The neutral hydrogen interstitial (H_{i}) in barium titanate [#12] (30 atoms per supercell) was studied in DD-r2SCANH, where its calculated largest gap near EF equals 3.643 eV, its calculated occupied-unoccupied gap equals 2.890 eV, its total spin moment per cell equals 1 μ_B and its largest on-site spin moment equals 0.651 μ_B. Experiment gives undoped BaTiO3 (P4mm) a band gap of 3.1 eV (bulk).
Pd2SnTi2(0001) [#166] (film thickness 14.2 Å) was studied in PBEsol, where its DOS within ~0.2 eV of EF equals 0.995 states/eV per atom, its electron spin polarization in an energy window around EF equals 6.64 % and its largest on-site spin moment equals 0.279 μ_B.
A neutral missing palladium atom (V_{Pd}) in AlAu3Pd [#12] (pure-element reservoirs, 30-atom supercell) was studied in MACE-MPA-0 (machine-learned potential), where its formation energy equals 1.24 eV.
Within LDA, a neutral W-on-Mo antisite (next to 8 Mo) in WMo8 [I4/mmm] (27-atom cell, W-rich) (remark: doubtful: it includes the strain energy of another functional's geometry) is found to have a formation energy of -0.01 eV.
Titanium replacing zirconium (Ti_{Zr}) in AlO6Sr2Zr [#225] (1 out of 4) was studied in HSEsol (remark: doubtful), where its total spin moment per cell equals 4 μ_B.
A (11-20) film of BaPPd (~8 Å thick, indexed on the ordered crystal's axes) was studied in PBEsol, where its a-axis length equals 7.203 Å, its lattice parameter b equals 9.414 Å, its average nearest-neighbor distance ⟨dNN⟩ equals 2.624 Å and its geometric thickness (center to center of the outermost atoms) equals 6.452 Å.
Within HISS, a sheet of AsClSe [#186] (layer count 2) (remark: doubtful) is found to have an E_vac − E_CBM of 6.60 eV.
B2Cu2HgSe8Zn3 [#5] was studied in WC (remark: doubtful: it includes the strain energy of another functional's geometry), where its energy relative to the composition-weighted average of CuHg2BSe4 and CuZn2BSe4 in their I-4 forms equals 0.587 meV atom⁻¹.
Ca2SiS4 [Ama2] was studied in mBJ, where its calculated largest gap near EF equals 4.104 eV and its calculated occupied-unoccupied gap equals 4.104 eV.
Silicon replacing titanium (Si_{Ti}) (site 1 of 2) in γ-trititanium pentoxide (1 out of 12) was studied in r2SCAN, where its DOS within ~0.4 eV of EF equals 0.583 states/eV per atom.
In2Pd9Y [#123] was studied in r2SCAN, where its a-axis length equals 4.043 Å and its unit cell dimension c equals 12.04 Å.
Within HSEsol, Br6Li2MnTl(100) [#2] (film thickness 10.4 Å) (remark: doubtful: the cells may differ in a second way, such as a distortion that only some of them made, so their differences needn't come from the stated change) is found to have a VBM depth below vacuum of 7.40 eV.
Within HSE06, AsRu5Ta2(100) [#55] (film thickness 13.5 Å) (remark: doubtful: it includes the strain energy of another functional's geometry) is found to have an E_surf of 2.86 J m⁻².
Within HSEsol, a neutral missing silver atom (V_{Ag}) (site 1 of 2) in Ag6BiMg [#187] (24 atoms per supercell) is found to have a DOS within ~0.4 eV of EF of 0.298 states/eV per atom.
Within r2SCAN-L, Cu2Te3Zr [#12] (remark: doubtful: it includes the strain energy of another functional's geometry) is found to have a formation enthalpy of -0.58 eV per atom.
Within HSEsol+SOC, Fe substituting for Ni (next to 7 Al, 1 Cu and 6 Ni) in Ni6CuAl5 [C2/m] (1 in 12) is found to have a DOS within ~0.4 eV of EF of 0.365 states/eV per atom.
Al5P3Sb2 [#44] was studied in PET-OMAD-S (machine-learned potential), where its arithmetic mean of the Voigt and Reuss shear moduli equals 35.81 GPa, its VRH Young's modulus equals 91.30 GPa, its Voigt-Reuss-Hill Poisson ratio ν_VRH equals 0.275, its theoretical Vickers hardness (Hv, empirical model) equals 5.407 GPa, its longitudinal sound speed in the polycrystalline material equals 5.882 km/s and its polycrystalline shear wave velocity equals 3.278 km/s.
Within r2SCAN+D3(BJ), a sheet of GeSbTe [Pnna] (1 layer) is found to have an E_vac − E_CBM of 3.73 eV.
Within TM, La2Ni [#12] is found to have a DOS within ~0.2 eV of EF of 1.198 states/eV per atom.
A neutral Al-on-Ga antisite (site 3 of 5) in Ga7AlSb8 [Pmm2] (32-atom cell) was studied in HSE12s, where its calculated largest gap near EF equals 1.027 eV and its calculated occupied-unoccupied gap equals 1.027 eV.
Within PBEsol, a (001) film of In2LaPd (thickness of about 11 Å, with substitution of the outermost In by Zn) is found to have a DOS within ~0.2 eV of EF of 0.716 states/eV per atom.
A neutral missing strontium atom (V_{Sr}) in AuGa3Pd4Sr2 [#115] (pure-element reservoirs, 30-atom supercell) was studied in HSE06 (remark: doubtful: it includes the strain energy of another functional's geometry), where its formation energy equals 3.20 eV.
Co5Cr2Ni [#139] was studied in PET-OMat-S (machine-learned potential), where its arithmetic mean of the Voigt and Reuss shear moduli equals 121.6 GPa, its VRH Young's modulus equals 284.7 GPa, its maximum zone-centre vibrational frequency of the computational cell equals 296.5 cm-1, its energy relative to the composition-weighted average of CrNi3 and CrCo3 in their Pm-3m forms equals 9.168 meV atom⁻¹, its Voigt-Reuss-Hill Poisson ratio ν_VRH equals 0.171 and its longitudinal sound speed in the polycrystalline material equals 5.902 km/s.
The (11-20) surface of TlPtAsO6 [P312] (10.2 Å film) was studied in HSE12s, where its VBM depth below vacuum equals 8.32 eV.
MgNiSi(010) [#62] (film thickness 11.9 Å) was studied in r2SCAN, where its WF equals 4.48 eV.
Within r2SCAN, iron replacing silicon (Fe_{Si}) in orthorhombic silicon disulfide (1 out of 16) is found to have a total spin moment per cell of 4 μ_B and a largest on-site spin moment of 3.164 μ_B.
HfO12Pd4Ti [#12] was studied in SG4, where its average electron effective mass equals 0.70 m0.
Within r2SCAN, a neutral Ni-on-Co antisite (site 2 of 2) in WCo2Ni [I-4m2] (36-atom cell) is found to have an average outward displacement of the defect's nearest neighbors of 0.005 Å and a maximum host-atom displacement of 0.017 Å.
A neutral missing rubidium atom (V_{Rb}) in Po2Rb2Zn [#72] (pure-element reservoirs, 30-atom supercell) was studied in r2SCAN, where its formation energy equals 2.95 eV.
Within PBEsol, Bi substituting for Sb in Mn2AsSb [P-6m2] (11.1% Bi) is found to have a DOS within ~0.4 eV of EF of 0.748 states/eV per atom, an electron spin polarization in an energy window around EF of -28.37 %, a total spin moment per cell of 49.14 μ_B and a largest on-site spin moment of 2.816 μ_B.
Ca2Rh(101) [#140] (film thickness 6.9 Å) was studied in PBEsol, where its WF equals 3.06 eV.
Within rVV10, a sheet of tin diselenide [#166] (layer count 5) is found to have a cleavage energy Ecl of 0.36 J m⁻².